Computed values

Calculations on orthorhombic Cd2ZnTe3 (Imm2, #44) (temperature: 300, grain: 50, mass of: Cd, mass: 200.6) with Boltzmann equation in r2SCAN, with Cd's mass set to 200.6 yield a directionally averaged κ_L at 300 K from the r2SCAN phonon BTE with one element's mass altered of 3.64 W/mK, a largest principal value of the r2SCAN BTE lattice thermal conductivity tensor at 300 K with the mass of one element artificially altered of 3.99 W/mK, a minimum over directions of the lattice thermal conductivity κ_l at 300 K from r2SCAN Boltzmann transport with mass substitution on one element of 3.36 W/mK, a κ_L,max/κ_L,min at 300 K (r²SCAN, BTE, mass of one element modified) of 1.19, a κ_lat (avg., isotopically pure, 300 K, r2SCAN-BTE, mass of one element modified) of 3.69 W/mK and an average phonon linewidth-to-frequency ratio at 300 K from the r2SCAN Boltzmann transport equation with the mass of one element modified of 2.26 %.

With Boltzmann equation in r2SCAN, with Li's mass set to 24.3, we obtain for orthorhombic LiSi2N3 (Cmc2_1, #36) (temperature: 300, mass of: Li, mass: 24.3) a directionally averaged κ_L at 300 K from the r2SCAN phonon BTE with one element's mass altered of 29.40 W/mK, a largest principal value of the r2SCAN BTE lattice thermal conductivity tensor at 300 K with the mass of one element artificially altered of 31.95 W/mK, a minimum over directions of the lattice thermal conductivity κ_l at 300 K from r2SCAN Boltzmann transport with mass substitution on one element of 25.45 W/mK, a κ_L,max/κ_L,min at 300 K (r²SCAN, BTE, mass of one element modified) of 1.26, a κ_lat (avg., isotopically pure, 300 K, r2SCAN-BTE, mass of one element modified) of 30.13 W/mK and an average phonon linewidth-to-frequency ratio at 300 K from the r2SCAN Boltzmann transport equation with the mass of one element modified of 1.01 %.

Calculations on monoclinic Ag2Ga2Se3S (C2, #5) (temperature: 300, mass of: S, mass: 79.0) with Boltzmann equation in r2SCAN, with S's mass set to 79 yield a directionally averaged κ_L at 300 K from the r2SCAN phonon BTE with one element's mass altered of 0.57 W/mK, a largest principal value of the r2SCAN BTE lattice thermal conductivity tensor at 300 K with the mass of one element artificially altered of 0.62 W/mK, a minimum over directions of the lattice thermal conductivity κ_l at 300 K from r2SCAN Boltzmann transport with mass substitution on one element of 0.48 W/mK, a κ_L,max/κ_L,min at 300 K (r²SCAN, BTE, mass of one element modified) of 1.29, a κ_lat (avg., isotopically pure, 300 K, r2SCAN-BTE, mass of one element modified) of 0.57 W/mK and an average phonon linewidth-to-frequency ratio at 300 K from the r2SCAN Boltzmann transport equation with the mass of one element modified of 5.29 %.

Calculations on Ba3Ga2N4 (Pnna) (temperature: 300, mass of: Ba, mass: 87.6) with Boltzmann equation in r2SCAN, with Ba's mass set to 87.6 yield a directionally averaged κ_L at 300 K from the r2SCAN phonon BTE with one element's mass altered of 2.23 W/mK, a largest principal value of the r2SCAN BTE lattice thermal conductivity tensor at 300 K with the mass of one element artificially altered of 2.99 W/mK, a minimum over directions of the lattice thermal conductivity κ_l at 300 K from r2SCAN Boltzmann transport with mass substitution on one element of 1.71 W/mK, a κ_L,max/κ_L,min at 300 K (r²SCAN, BTE, mass of one element modified) of 1.74, a κ_lat (avg., isotopically pure, 300 K, r2SCAN-BTE, mass of one element modified) of 2.26 W/mK and an average phonon linewidth-to-frequency ratio at 300 K from the r2SCAN Boltzmann transport equation with the mass of one element modified of 2.56 %.

With Boltzmann equation in r2SCAN, with Ba's mass set to 40, we obtain for BaSiN2 (Cmce) (temperature: 300, mass of: Ba, mass: 40.0) a directionally averaged κ_L at 300 K from the r2SCAN phonon BTE with one element's mass altered of 9.60 W/mK, a largest principal value of the r2SCAN BTE lattice thermal conductivity tensor at 300 K with the mass of one element artificially altered of 12.20 W/mK, a minimum over directions of the lattice thermal conductivity κ_l at 300 K from r2SCAN Boltzmann transport with mass substitution on one element of 5.61 W/mK, a κ_L,max/κ_L,min at 300 K (r²SCAN, BTE, mass of one element modified) of 2.17, a κ_lat (avg., isotopically pure, 300 K, r2SCAN-BTE, mass of one element modified) of 9.65 W/mK and an average phonon linewidth-to-frequency ratio at 300 K from the r2SCAN Boltzmann transport equation with the mass of one element modified of 1.10 %.

With Boltzmann equation in r2SCAN, with Sc's mass set to 88.9, we obtain for zircon-type ScVO4 (I41/amd) (temperature: 300, mass of: Sc, mass: 88.9) a directionally averaged κ_L at 300 K from the r2SCAN phonon BTE with one element's mass altered of 3.26 W/mK, a largest principal value of the r2SCAN BTE lattice thermal conductivity tensor at 300 K with the mass of one element artificially altered of 3.28 W/mK, a minimum over directions of the lattice thermal conductivity κ_l at 300 K from r2SCAN Boltzmann transport with mass substitution on one element of 3.22 W/mK, a κ_L,max/κ_L,min at 300 K (r²SCAN, BTE, mass of one element modified) of 1.02, a κ_lat (avg., isotopically pure, 300 K, r2SCAN-BTE, mass of one element modified) of 3.26 W/mK and an average phonon linewidth-to-frequency ratio at 300 K from the r2SCAN Boltzmann transport equation with the mass of one element modified of 4.12 %.

Calculations on spinel ZnCo2S4 (temperature: 300, mass of: Co, mass: 27.0) with Boltzmann equation in r2SCAN, with Co's mass set to 27 yield a directionally averaged κ_L at 300 K from the r2SCAN phonon BTE with one element's mass altered of 21.56 W/mK, a largest principal value of the r2SCAN BTE lattice thermal conductivity tensor at 300 K with the mass of one element artificially altered of 21.56 W/mK, a minimum over directions of the lattice thermal conductivity κ_l at 300 K from r2SCAN Boltzmann transport with mass substitution on one element of 21.56 W/mK, a κ_L,max/κ_L,min at 300 K (r²SCAN, BTE, mass of one element modified) of 1.00, a κ_lat (avg., isotopically pure, 300 K, r2SCAN-BTE, mass of one element modified) of 22.23 W/mK and an average phonon linewidth-to-frequency ratio at 300 K from the r2SCAN Boltzmann transport equation with the mass of one element modified of 0.62 %.

Calculations on tetragonal CuAl2AsSe2 (I-4m2, #119) (temperature: 300, mass of: Al, mass: 70.0) with Boltzmann equation in r2SCAN, with Al's mass set to 70 yield a directionally averaged κ_L at 300 K from the r2SCAN phonon BTE with one element's mass altered of 8.73 W/mK, a largest principal value of the r2SCAN BTE lattice thermal conductivity tensor at 300 K with the mass of one element artificially altered of 10.20 W/mK, a minimum over directions of the lattice thermal conductivity κ_l at 300 K from r2SCAN Boltzmann transport with mass substitution on one element of 5.79 W/mK, a κ_L,max/κ_L,min at 300 K (r²SCAN, BTE, mass of one element modified) of 1.76, a κ_lat (avg., isotopically pure, 300 K, r2SCAN-BTE, mass of one element modified) of 8.80 W/mK and an average phonon linewidth-to-frequency ratio at 300 K from the r2SCAN Boltzmann transport equation with the mass of one element modified of 1.56 %.

Calculations on melilite-type Sr2MgSi2O7 (temperature: 300, mass of: Sr, mass: 137.3) with Boltzmann equation in r2SCAN, with Sr's mass set to 137.3 yield a directionally averaged κ_L at 300 K from the r2SCAN phonon BTE with one element's mass altered of 2.50 W/mK, a largest principal value of the r2SCAN BTE lattice thermal conductivity tensor at 300 K with the mass of one element artificially altered of 2.79 W/mK, a minimum over directions of the lattice thermal conductivity κ_l at 300 K from r2SCAN Boltzmann transport with mass substitution on one element of 1.93 W/mK, a κ_L,max/κ_L,min at 300 K (r²SCAN, BTE, mass of one element modified) of 1.45, a κ_lat (avg., isotopically pure, 300 K, r2SCAN-BTE, mass of one element modified) of 2.53 W/mK and an average phonon linewidth-to-frequency ratio at 300 K from the r2SCAN Boltzmann transport equation with the mass of one element modified of 3.04 %.

With Boltzmann equation in r2SCAN, with Ag's mass set to 27, we obtain for orthorhombic Ag2ZnIn2S5 (C222_1, #20) (temperature: 300, mass of: Ag, mass: 27.0) a directionally averaged κ_L at 300 K from the r2SCAN phonon BTE with one element's mass altered of 2.14 W/mK, a largest principal value of the r2SCAN BTE lattice thermal conductivity tensor at 300 K with the mass of one element artificially altered of 2.26 W/mK, a minimum over directions of the lattice thermal conductivity κ_l at 300 K from r2SCAN Boltzmann transport with mass substitution on one element of 2.01 W/mK, a κ_L,max/κ_L,min at 300 K (r²SCAN, BTE, mass of one element modified) of 1.12, a κ_lat (avg., isotopically pure, 300 K, r2SCAN-BTE, mass of one element modified) of 2.14 W/mK and an average phonon linewidth-to-frequency ratio at 300 K from the r2SCAN Boltzmann transport equation with the mass of one element modified of 5.30 %.

Calculations on tetragonal BeCdSn2P4 (I-4, #82) (temperature: 300, mass of: Be, mass: 300.0) with Boltzmann equation in r2SCAN+rVV10, with Be's mass set to 300 yield a directionally averaged κ_L at 300 K from the r2SCAN phonon BTE with one element's mass altered of 14.18 W/mK, a largest principal value of the r2SCAN BTE lattice thermal conductivity tensor at 300 K with the mass of one element artificially altered of 14.43 W/mK, a minimum over directions of the lattice thermal conductivity κ_l at 300 K from r2SCAN Boltzmann transport with mass substitution on one element of 13.69 W/mK, a κ_L,max/κ_L,min at 300 K (r²SCAN, BTE, mass of one element modified) of 1.05, a κ_lat (avg., isotopically pure, 300 K, r2SCAN-BTE, mass of one element modified) of 14.70 W/mK and an average phonon linewidth-to-frequency ratio at 300 K from the r2SCAN Boltzmann transport equation with the mass of one element modified of 0.31 %.

With Boltzmann equation in r2SCAN+rVV10, with Se's mass set to 32.1, we obtain for rhombohedral La3ScSe6 (R-3, #148) (temperature: 300, mass of: Se, mass: 32.1) a directionally averaged κ_L at 300 K from the r2SCAN phonon BTE with one element's mass altered of 2.23 W/mK, a largest principal value of the r2SCAN BTE lattice thermal conductivity tensor at 300 K with the mass of one element artificially altered of 2.49 W/mK, a minimum over directions of the lattice thermal conductivity κ_l at 300 K from r2SCAN Boltzmann transport with mass substitution on one element of 1.70 W/mK, a κ_L,max/κ_L,min at 300 K (r²SCAN, BTE, mass of one element modified) of 1.47, a κ_lat (avg., isotopically pure, 300 K, r2SCAN-BTE, mass of one element modified) of 2.24 W/mK and an average phonon linewidth-to-frequency ratio at 300 K from the r2SCAN Boltzmann transport equation with the mass of one element modified of 1.85 %.

With Boltzmann equation in r2SCAN, with Si's mass set to 300, we obtain for akimotoite (MgSiO3) (R-3) (temperature: 300, mass of: Si, mass: 300.0) a directionally averaged κ_L at 300 K from the r2SCAN phonon BTE with one element's mass altered of 16.68 W/mK, a largest principal value of the r2SCAN BTE lattice thermal conductivity tensor at 300 K with the mass of one element artificially altered of 18.49 W/mK, a minimum over directions of the lattice thermal conductivity κ_l at 300 K from r2SCAN Boltzmann transport with mass substitution on one element of 13.07 W/mK, a κ_L,max/κ_L,min at 300 K (r²SCAN, BTE, mass of one element modified) of 1.41, a κ_lat (avg., isotopically pure, 300 K, r2SCAN-BTE, mass of one element modified) of 17.22 W/mK and an average phonon linewidth-to-frequency ratio at 300 K from the r2SCAN Boltzmann transport equation with the mass of one element modified of 1.19 %.

Calculations on Mg5Se4S (Immm) (temperature: 300, mass of: Se, mass: 32.1) with Boltzmann equation in r2SCAN, with Se's mass set to 32.1 yield a directionally averaged κ_L at 300 K from the r2SCAN phonon BTE with one element's mass altered of 7.33 W/mK, a largest principal value of the r2SCAN BTE lattice thermal conductivity tensor at 300 K with the mass of one element artificially altered of 7.45 W/mK, a minimum over directions of the lattice thermal conductivity κ_l at 300 K from r2SCAN Boltzmann transport with mass substitution on one element of 7.09 W/mK, a κ_L,max/κ_L,min at 300 K (r²SCAN, BTE, mass of one element modified) of 1.05, a κ_lat (avg., isotopically pure, 300 K, r2SCAN-BTE, mass of one element modified) of 7.46 W/mK and an average phonon linewidth-to-frequency ratio at 300 K from the r2SCAN Boltzmann transport equation with the mass of one element modified of 2.42 %.

With Boltzmann equation in r2SCAN+rVV10, with S's mass set to 79, we obtain for tetragonal ZnMnGa4S8 (P-4, #81) (temperature: 300, mass of: S, mass: 79.0) (remark: without scattering by spins) a directionally averaged κ_L at 300 K from the r2SCAN phonon BTE with one element's mass altered of 8.28 W/mK, a largest principal value of the r2SCAN BTE lattice thermal conductivity tensor at 300 K with the mass of one element artificially altered of 10.16 W/mK, a minimum over directions of the lattice thermal conductivity κ_l at 300 K from r2SCAN Boltzmann transport with mass substitution on one element of 7.34 W/mK, a κ_L,max/κ_L,min at 300 K (r²SCAN, BTE, mass of one element modified) of 1.38, a κ_lat (avg., isotopically pure, 300 K, r2SCAN-BTE, mass of one element modified) of 8.40 W/mK and a BTE-calculated LTC along the a axis at 300 K using r2SCAN with one element assigned a different mass of 7.34 W/mK.

Calculations on monoclinic NiWO4 (P2/c, #13) (temperature: 300, mass of: W, mass: 59.0) with Boltzmann equation in r2SCAN, with W's mass set to 59 (remark: without scattering by spins) yield a directionally averaged κ_L at 300 K from the r2SCAN phonon BTE with one element's mass altered of 10.89 W/mK, a largest principal value of the r2SCAN BTE lattice thermal conductivity tensor at 300 K with the mass of one element artificially altered of 14.30 W/mK, a minimum over directions of the lattice thermal conductivity κ_l at 300 K from r2SCAN Boltzmann transport with mass substitution on one element of 8.62 W/mK, a κ_L,max/κ_L,min at 300 K (r²SCAN, BTE, mass of one element modified) of 1.66, a κ_lat (avg., isotopically pure, 300 K, r2SCAN-BTE, mass of one element modified) of 11.00 W/mK and a BTE-calculated LTC along the a axis at 300 K using r2SCAN with one element assigned a different mass of 9.81 W/mK.

With Boltzmann equation in r2SCAN, with Si's mass set to 72.6, we obtain for monoclinic Na2ZnSiO4 (Pc, #7) (temperature: 300, mass of: Si, mass: 72.6) a directionally averaged κ_L at 300 K from the r2SCAN phonon BTE with one element's mass altered of 5.40 W/mK, a largest principal value of the r2SCAN BTE lattice thermal conductivity tensor at 300 K with the mass of one element artificially altered of 6.75 W/mK, a minimum over directions of the lattice thermal conductivity κ_l at 300 K from r2SCAN Boltzmann transport with mass substitution on one element of 4.30 W/mK, a κ_L,max/κ_L,min at 300 K (r²SCAN, BTE, mass of one element modified) of 1.57, a κ_lat (avg., isotopically pure, 300 K, r2SCAN-BTE, mass of one element modified) of 5.43 W/mK and an average phonon linewidth-to-frequency ratio at 300 K from the r2SCAN Boltzmann transport equation with the mass of one element modified of 2.62 %.

With Boltzmann equation in r2SCAN+rVV10, with Mg's mass set to 40.1, we obtain for trigonal MgZn2As2 (P-3m1, #164) (temperature: 300, mass of: Mg, mass: 40.1) a directionally averaged κ_L at 300 K from the r2SCAN phonon BTE with one element's mass altered of 2.63 W/mK, a largest principal value of the r2SCAN BTE lattice thermal conductivity tensor at 300 K with the mass of one element artificially altered of 2.92 W/mK, a minimum over directions of the lattice thermal conductivity κ_l at 300 K from r2SCAN Boltzmann transport with mass substitution on one element of 2.07 W/mK, a κ_L,max/κ_L,min at 300 K (r²SCAN, BTE, mass of one element modified) of 1.41, a κ_lat (avg., isotopically pure, 300 K, r2SCAN-BTE, mass of one element modified) of 2.65 W/mK and an average phonon linewidth-to-frequency ratio at 300 K from the r2SCAN Boltzmann transport equation with the mass of one element modified of 4.97 %.

Calculations on orthorhombic MgZr2O5 (Cmcm, #63) (temperature: 300, mass of: Mg, mass: 207.0) with Boltzmann equation in r2SCAN, with Mg's mass set to 207 yield a directionally averaged κ_L at 300 K from the r2SCAN phonon BTE with one element's mass altered of 5.92 W/mK, a largest principal value of the r2SCAN BTE lattice thermal conductivity tensor at 300 K with the mass of one element artificially altered of 6.98 W/mK, a minimum over directions of the lattice thermal conductivity κ_l at 300 K from r2SCAN Boltzmann transport with mass substitution on one element of 5.34 W/mK, a κ_L,max/κ_L,min at 300 K (r²SCAN, BTE, mass of one element modified) of 1.31, a κ_lat (avg., isotopically pure, 300 K, r2SCAN-BTE, mass of one element modified) of 6.01 W/mK and an average phonon linewidth-to-frequency ratio at 300 K from the r2SCAN Boltzmann transport equation with the mass of one element modified of 2.60 %.

With Boltzmann equation in r2SCAN, with As's mass set to 112.4, we obtain for tetragonal Cd2SnSiAs4 (I-4, #82) (temperature: 300, mass of: As, mass: 112.4) a directionally averaged κ_L at 300 K from the r2SCAN phonon BTE with one element's mass altered of 5.99 W/mK, a largest principal value of the r2SCAN BTE lattice thermal conductivity tensor at 300 K with the mass of one element artificially altered of 6.24 W/mK, a minimum over directions of the lattice thermal conductivity κ_l at 300 K from r2SCAN Boltzmann transport with mass substitution on one element of 5.49 W/mK, a κ_L,max/κ_L,min at 300 K (r²SCAN, BTE, mass of one element modified) of 1.14, a κ_lat (avg., isotopically pure, 300 K, r2SCAN-BTE, mass of one element modified) of 6.05 W/mK and an average phonon linewidth-to-frequency ratio at 300 K from the r2SCAN Boltzmann transport equation with the mass of one element modified of 1.04 %.

With Boltzmann equation in r2SCAN, with Zn's mass set to 24.3, we obtain for trigonal Mg2ZnO3 (P-3m1, #164) (temperature: 300, grain: 20, mass of: Zn, mass: 24.3) a directionally averaged κ_L at 300 K from the r2SCAN phonon BTE with one element's mass altered of 23.85 W/mK, a largest principal value of the r2SCAN BTE lattice thermal conductivity tensor at 300 K with the mass of one element artificially altered of 25.45 W/mK, a minimum over directions of the lattice thermal conductivity κ_l at 300 K from r2SCAN Boltzmann transport with mass substitution on one element of 20.66 W/mK, a κ_L,max/κ_L,min at 300 K (r²SCAN, BTE, mass of one element modified) of 1.23, a κ_lat (avg., isotopically pure, 300 K, r2SCAN-BTE, mass of one element modified) of 25.21 W/mK and an average phonon linewidth-to-frequency ratio at 300 K from the r2SCAN Boltzmann transport equation with the mass of one element modified of 1.33 %.

With Boltzmann equation in r2SCAN, with O's mass set to 4, we obtain for B1 SrO (temperature: 300, grain: 20, mass of: O, mass: 4.0) a directionally averaged κ_L at 300 K from the r2SCAN phonon BTE with one element's mass altered of 28.75 W/mK, a largest principal value of the r2SCAN BTE lattice thermal conductivity tensor at 300 K with the mass of one element artificially altered of 28.75 W/mK, a minimum over directions of the lattice thermal conductivity κ_l at 300 K from r2SCAN Boltzmann transport with mass substitution on one element of 28.75 W/mK, a κ_L,max/κ_L,min at 300 K (r²SCAN, BTE, mass of one element modified) of 1.00, a κ_lat (avg., isotopically pure, 300 K, r2SCAN-BTE, mass of one element modified) of 29.75 W/mK and an average phonon linewidth-to-frequency ratio at 300 K from the r2SCAN Boltzmann transport equation with the mass of one element modified of 2.02 %.

With Boltzmann equation in r2SCAN, with Hg's mass set to 112.4, we obtain for rhombohedral HgGa4Sb4Te (R3m, #160) (temperature: 300, mass of: Hg, mass: 112.4) a directionally averaged κ_L at 300 K from the r2SCAN phonon BTE with one element's mass altered of 4.11 W/mK, a largest principal value of the r2SCAN BTE lattice thermal conductivity tensor at 300 K with the mass of one element artificially altered of 5.29 W/mK, a minimum over directions of the lattice thermal conductivity κ_l at 300 K from r2SCAN Boltzmann transport with mass substitution on one element of 1.77 W/mK, a κ_L,max/κ_L,min at 300 K (r²SCAN, BTE, mass of one element modified) of 2.99, a κ_lat (avg., isotopically pure, 300 K, r2SCAN-BTE, mass of one element modified) of 4.17 W/mK and an average phonon linewidth-to-frequency ratio at 300 K from the r2SCAN Boltzmann transport equation with the mass of one element modified of 1.96 %.

With Boltzmann equation in r2SCAN+rVV10, with K's mass set to 234, we obtain for orthorhombic K2MgTe2 (Ibam, #72) (temperature: 300, mass of: K, mass: 234.0) a directionally averaged κ_L at 300 K from the r2SCAN phonon BTE with one element's mass altered of 0.59 W/mK, a largest principal value of the r2SCAN BTE lattice thermal conductivity tensor at 300 K with the mass of one element artificially altered of 0.88 W/mK, a minimum over directions of the lattice thermal conductivity κ_l at 300 K from r2SCAN Boltzmann transport with mass substitution on one element of 0.40 W/mK, a κ_L,max/κ_L,min at 300 K (r²SCAN, BTE, mass of one element modified) of 2.21, a κ_lat (avg., isotopically pure, 300 K, r2SCAN-BTE, mass of one element modified) of 0.60 W/mK and an average phonon linewidth-to-frequency ratio at 300 K from the r2SCAN Boltzmann transport equation with the mass of one element modified of 4.41 %.